{"compound": "AlIn2GaTe4 (aluminum indium gallium telluride)", "space_group": "I222", "method": "DFT (PBEsol)", "remark": "doubtful: the cell and its end members may not have kept one structure", "mixing energy relative to In3GaTe4 and Al3GaTe4 in the I-42m structure [meV per atom]": 56.17}